Compound & Symmetry & System & Functional & Remark & Surface energy [J/m^2] & measured \\
\hline
(010) monoclinic Al$_{3}$GaAs$_{3}$Sb surface & #8 & film 6.1 angstroms in thickness & MACE-MPA-0+D3(BJ) (machine-learned potential) & - & 0.8 & - \\
(11$\bar{2}$0) trigonal Ga$_{2}$NAs surface & #156 & film 5.4 angstroms in thickness & PET-OMAD-S (machine-learned potential) & - & 0.4 & - \\
(11$\bar{2}$0) rhombohedral SnGeSTe surface & #160 & film 4.2 angstroms in thickness & DFT-r2SCAN & doubtful: it includes the strain energy of another functional's geometry & 0.1 & - \\
NaBiS2 & R-3m & (11-20) surface, 8.0 Å film & DFT-PBE & doubtful: it includes the strain energy of another functional's geometry & 0.4 & - \\
(11$\bar{2}$0) trigonal AlGaBAs$_{3}$ surface & #156 & film 9.6 angstroms in thickness & DFT-r2SCAN & - & 0.6 & - \\
(010) orthorhombic ordered Sn$_{0.5}$Si$_{0.5}$O$_{2}$ surface & #65 & film 16.1 angstroms in thickness & DFT-PBE & doubtful: it includes the strain energy of another functional's geometry & 1.1 & - \\
(100) orthorhombic zinc silicon nitride surface & #33 & film 5.2 angstroms in thickness & PET-OMat-S (machine-learned potential) & - & 1.6 & - \\
(001) rock-salt scandium nitride surface & #225 & film 13.4 angstroms in thickness & PW91 & doubtful: it includes the strain energy of another functional's geometry & 1.1 & - \\
HfO2 & P42/nmc & (100) surface, 8.9 Å film & SevenNet-l3i5 (machine-learned potential) & - & 1.4 & - \\
(010) monoclinic ordered CoSi$_{0.25}$Ge$_{0.75}$ surface & #8 & film 5.5 angstroms in thickness & DFT-r2SCAN & doubtful: it includes the strain energy of another functional's geometry & 1.9 & - \\
(100) orthorhombic Nb$_{3}$Zr surface & #65 & film 11.5 angstroms in thickness & PET-OMAD-S (machine-learned potential) & - & 2.1 & - \\
TiO2 & P3121 & (10-11) surface, 7.8 Å film & DFT-PBEsol & doubtful: it includes the strain energy of another functional's geometry & 0.3 & TiO2 (rutile, P42/mnm): mean surface energy = 2.2 J/m² (anhydrous surface) \\